Simulation summary

Compound & Symmetry & Case & Functional & Remark & Result \\
\hline
TiSi2 (titanium disilicide) & Fddd & H at a vacancy trap on the Si sublattice, H coordinated by 1 Si and 2 Ti & r2SCAN & not checked against measurements & binding energy of interstitial H to the vacancy (positive if they attract, without zero-point energy) 0.76 eV; binding energy of interstitial H to the vacancy (positive if they attract, with zero-point energy) 0.80 eV \\
the reaction CH3C(CH2)N* → CH3C(CH)N* + H* on Ni(111) & - & - & r²SCAN+rVV10//rev-vdW-DF2 & not checked against measurements & reaction energy (each species adsorbed separately) -0.07 eV \\
melt-quenched amorphous InGaZnO4 (quench rate 3 K/ps) & - & nearest metal to an H on metal at interstitial H (charge -1) & HSE06 ΔSCF on r²SCAN geometries & not checked against measurements; a learned potential made the glass; some sites include a lasting rearrangement of the glass; most sites probably have a lower form & scatter (1σ) of the core-level Ga 2p binding-energy shift (over 6 sites where that is Ga) 0.12 eV \\
individual H atom on the (111) surface of Cu & - & - & transition-state theory on PBEsol with r²SCAN+rVV10's prefactor & the same calculation in r2SCAN+rVV10 missed its lab check on barriers; only a scale, as the barrier is under 3 kT & rate per path of hopping in the easiest direction (400 °C) 1.4e+12 s⁻¹ \\
isolated neutral Xe–Ba atom pair & - & lowest-energy electronic solution found, interaction potential in units of the bare nucleus–nucleus Coulomb energy & scalar-relativistic r²SCAN & not checked against measurements & screening function (1.4 Å apart) 0.00305; screening function (1.5 Å apart) 0.00240; screening function (1.6 Å apart) 0.00190; screening function (1.8 Å apart) 0.00116; screening function (2 Å apart) 0.000692; screening function (2.2 Å apart) 0.000408 \\
amorphous In-Ga-Zn oxide (In:Ga:Zn = 10:1:1) & - & O atom (bonded to 3 In and 1 Ga; to 2 In and 1 Ga without the defect; 3.93 Å from the defect) at interstitial H (charge +1; as a hydroxyl; nearest metals In at 2.5 Å, In at 2.6 Å, In at 2.8 Å, In at 2.9 Å and In at 2.9 Å) & LAK on r²SCAN geometries & such values missed their lab check; a learned potential made the glass; the structure isn't a minimum in HSE06; includes a lasting rearrangement of the glass & quadrupole coupling C_Q of ¹⁷O 2.58 MHz \\
clean cobalt (0001) surface & - & ordered monolayer of the alkyne C14H26 (R-C≡CH → RCC* + ½ H2, R = dodecyl), 3.81 molecules per square nanometre, with 1 in the computational cell & rev-vdW-DF2 & this kind of calculation missed its lab check; such changes were mostly too negative & change in work function on coating -1.18 eV \\
Al-terminated C2/m CuAl(001) under a thin melt-quenched SiO2 layer & - & layer of 39 atoms per nm², mean of 2 samples, cut with its top layer 0.22 Å above the next (Al) layer, termination variant 1, 146 Å² surface cell, cell with β = 125° & r²SCAN + Boltzmann transport & this method missed its lab check on pure metals; a learned potential made the layer; the bare face reconstructs in this cell & diffuseness 1 - p of electron scattering (share of drift momentum lost, 0 if specular) 0.821; added resistivity times thickness per surface of a thick film (averaged over current directions) 19.24 μΩ cm nm; added resistivity times thickness per surface of a thick film (current along [010]) 15.77 μΩ cm nm; added resistivity times thickness per surface of a thick film (current along [100]) 22.72 μΩ cm nm \\
beta-Ga2O3 & C2/m & Rh on Ga's site, on the 4i site with 6 O neighbours at a mean 2.00 Å & HSE06 & - & emission width at 300 K (electron capture at charge +1) 0.63 eV \\
vapor-phase elimination of atomic S from MoOS2 to give MoOS & - & - & B2GP-PLYP-D3(BJ)//ωB97X-D3(BJ) & not checked against measurements & bond dissociation energy at 0 K 4.58 eV \\
a-HfO2 with a surface OH coverage of 6.7 per nm² & - & reaction O-H* + Ru(tmm)(CO)3 → O-Ru(CO)3(tmm·H)* (Ru(tmm)(CO)3 = tricarbonyl(trimethylenemethane)ruthenium) at a full inhibitor layer of butylphosphonic acid (bound by BuPO3H2 + OH* → PC4H10O3* + H2O; 3.3 per nm²), A = 1.19 nm² per cell & ωB97M-V//r²SCAN+rVV10 & not checked against measurements; a higher saddle may lie on the way; from a constrained structure, not a true saddle; one patch of a glass that a learned potential made & transition-state energy (relative to the separated reactants) 2.11 eV; activation barrier (from the adsorbed state) 2.75 eV; shift of the transition-state energy by the inhibitor (inhibited less uninhibited surface, each at its best site) 1.56 eV \\
SiCl2F2(ads) → SiCl2F(ads) + F(ads) on Si-terminated RhSi(011) (MnP type, axes b < a < c) & - & - & harmonic transition-state theory on rev-vdW-DF2 & this method missed its lab check on barriers; further bonds break past the saddle & log10 of the forward rate constant in s⁻¹ (200 °C) 3.7; log10 of the forward rate constant in s⁻¹ (300 °C) 5.2; log10 of the forward rate constant in s⁻¹ (400 °C) 6.2; log10 of the backward rate constant in s⁻¹ (300 °C, per site at unit coverages) -4.1; log10 of the reaction probability per collision from the gas (300 °C) -8.0 \\
BF3 on clean Cu2O(111) & - & undissociated, 0.81 molecules/nm² & r²SCAN+rVV10 & - & shortest bond from adsorbate F to surface Cu 1.94 Å; shortest bond from adsorbate B to surface O 1.51 Å; largest change in B-F bond length on adsorption 0.194 Å \\
CHNHC on the (10-11) surface of ruthenium & - & - & rev-vdW-DF2 & - & net Bader charge on the adsorbate -0.81 e; work function change on adsorption (one adsorbate per 0.93 nm²) -0.66 eV; highest harmonic wavenumber of the adsorbate 3310 cm-1 \\
the Σ11 (113) twin boundary in B20 CoSi & - & - & PBEsol & not checked against measurements & grain boundary energy 1.222 J/m² \\
a-SiO2 with a surface OH coverage of 4.1 per nm² & - & reaction C2H5O* + H2O → EtOH + OH* at a full inhibitor layer of ethanol (bound by EtOH + OH* → C2H5O* + H2O; 3.4 per nm²), surface cell area 1.45 nm², p = 10 Pa & transition-state theory on ωB97M-V//r²SCAN+rVV10 & r2SCAN+rVV10 missed its lab check on layers' densities and losses; one patch of a glass that a learned potential made; the slab has a lower form & Arrhenius activation energy of desorption of the gaseous product (250 °C) 0.50 eV; log10 of the rate constant of desorption of the gaseous product in s⁻¹ (250 °C) 11.4 \\
dissociative (e,2e) reaction of gas-phase SiFI leading to neutral SiI and the F⁺ ion & - & - & CCSD(T)//ωB97X-D3(BJ) & not checked against measurements & thermochemical threshold energy at 0 K 23.44 eV \\
ZrCl⁺ + NH2 + 2e⁻ channel in electron ionization of gas-phase ZrCl(NH2) & - & - & ωB97M-V//ωB97X-D3(BJ) & not checked against measurements; a ground state's spin is unsure & thermochemical threshold energy at 0 K 10.98 eV \\
AlN with 16.7% cation-site Sc doping in the layered-hexagonal (h-BN-type) phase, layers held planar & - & fully relaxed, single Al40Sc8N48 SQS & r2SCAN & - & lattice constant a 3.362 Å; lattice constant c 4.219 Å \\
the gas-phase dissociative electron attachment e⁻ + BH2(OtBu) → BH(OtBu)⁻ + H & - & - & ωB97M-V//ωB97X-D3(BJ) & not checked against measurements & thermochemical threshold energy at 0 K 4.35 eV \\
the gas-phase reaction Ag(hfac)(py) → Ag(hfac) + pyridine & - & hfac: hexafluoroacetylacetonato, py: pyridine & a collision-limit estimate on CCSD(T)//PBE0-D3(BJ) & not checked against measurements & log10 of an upper bound on the high-pressure rate constant in s⁻¹ (200 °C) 4.7; log10 of an upper bound on the high-pressure rate constant in s⁻¹ (300 °C) 7.2; log10 of an upper bound on the high-pressure rate constant in s⁻¹ (400 °C) 8.9 \\
the gas-phase ion-pair formation e⁻ + SnCl3(OEt) → SnCl3⁻ + OEt⁺ (rearranged) + e⁻ & - & - & r²SCAN-D4//ωB97X-D3(BJ) & not checked against measurements & thermochemical threshold energy at 0 K 5.27 eV \\
otherwise H-terminated Ge(110) & - & band of the As-H stretch of AsH2 bonded to Ge (2 modes per cell) at the reacting site after the step AsH3(g) → AsH2* + H* (at two bonded surface atoms (bare Ge and bare Ge)), in-plane cell area of 1.4 nm² & r²SCAN+rVV10 & the product may have lower forms & harmonic wavenumber of the band's lowest mode 2158 cm-1; harmonic wavenumber of the band's highest mode 2193 cm-1 \\
PtPb2 & I4/mcm & r2SCAN-optimized geometry & PBEsol + Boltzmann transport with a constant mean free path & the same calculation in r2SCAN missed its lab check; the mean Hall coefficient's sign depends on the scattering that is assumed & ordinary weak-field Hall coefficient at 295 K (negative if electron-like) (field along a) 1.04 ×10⁻¹⁰ m³/C; ordinary weak-field Hall coefficient at 295 K (negative if electron-like) (field along c) -0.361 ×10⁻¹⁰ m³/C; ordinary weak-field Hall coefficient at 295 K (negative if electron-like) (averaged over directions) 0.572 ×10⁻¹⁰ m³/C \\
reaction 5/2 [AlCl3]2(g) + TiF4(g) + 13/2 H2(g) → Al3Ti(s) + 2 AlClF2(g) + 13 HCl(g) & - & - & RPBE//rev-vdW-DF2 & this method missed its lab check, putting depositions too far uphill & electronic reaction energy 14.23 eV; reaction free energy with each gas at 1 bar (200 °C) 10.51 eV; reaction free energy with each gas at 1 bar (300 °C) 9.75 eV; reaction free energy with each gas at 1 bar (400 °C) 9.00 eV \\
zinc-blende SiGe & F-43m & B on Si's site next to a vacancy of Ge, an ordered alloy, net spin 0 μB at charge -1 and 1 μB at charge -2 & HISS & the same atoms are lower as another defect; the spin is unsure; a lower electronic state was found; the pair isn't bound at some charges; such values missed their lab check & relaxation energy (charge -1, from the geometry of charge -2) 0.21 eV; Huang Rhys factor (charge -1, from the geometry of charge -2) 17; effective phonon energy (charge -1, along the -1/-2 configuration coordinate) 13 meV; relaxation energy (charge -2, from the geometry of charge -1) 0.24 eV; Huang Rhys factor (charge -2, from the geometry of charge -1) 21; effective phonon energy (charge -2, along the -1/-2 configuration coordinate) 11 meV \\
0.25 ML O(fcc)/Ir(111)-(2×2) & - & Ga atom (in CH3Ga; bonded to C, and to 3 Ir of the surface) of reacted GaMe3 (split into CH3Ga (on Ir) and 2 × CH3 (on Ir)), surface concentration Γ = 0.98 nm⁻² & PBEsol ΔSCF on r²SCAN+rVV10 geometries & its lab check passed, but had no case like this; its calibration, in a metal, may not carry over; other products may be lower & core-level Ga 2p3/2 binding energy (from the Fermi level, calibrated to one measured line) 1116.40 eV \\
vapor-phase elimination of atomic Cl from HfCl3Br to give HfCl2Br & - & - & PBE0-D3(BJ)//ωB97X-D3(BJ) & not checked against measurements & bond dissociation energy at 0 K 5.18 eV \\
MoAl4 & Cm & - & rev-vdW-DF2 & not checked against measurements & harmonic free energy of formation at 200 °C -0.225 eV/atom; harmonic free energy of formation at 300 °C -0.221 eV/atom; harmonic free energy of formation at 400 °C -0.217 eV/atom \\
amorphous indium gallium zinc oxide with an atomic ratio of In:Ga:Zn = 1:3:6 & - & O atom (neighbours Ga at 1.86 Å (which has 4 O), Ga at 1.86 Å (4 O), Zn at 2.06 Å (4 O); 2.3 Å from the defect) at an O vacancy (charge +2; the missing O was bonded to 1 In, 1 Ga and 1 Zn; nearest metals Ga at 2.3 Å, Zn at 2.4 Å, In at 2.5 Å, Ga at 2.7 Å and Zn at 3.2 Å) & r²SCAN with half a core hole & such values missed their lab check; a learned potential made the glass & shift of the onset of the O K-edge absorption (relative to the same atom without the defect) 0.51 eV; shift of the centroid of the O K-edge absorption (relative to the same atom without the defect) 0.23 eV \\
fluorinated α-Al2O3(0001) with 15.3 F/nm² & - & reaction Al(CH3)2* + F* → Al vacancy + AlF(CH3)2(g) at a top Al atom (originally bonded to 3 O and 3 F), surface area of 1.37 nm² per cell & HSE06-D3(BJ)//r²SCAN+rVV10 & not checked against measurements & desorption energy of the etch product 2.29 eV \\
Si(100)-(2×1):H with one H bonded to each Si of every dimer & - & band of the Si-H stretch of SiH bonded to three Si (4 modes per cell) at the reacting site before the step Si-H* + SiCl4 → Si-SiCl3* + HCl, in-plane cell area of 1.2 nm² & PBEsol & not checked against measurements & infrared intensity (per cell, field normal to the surface) 55 km/mol \\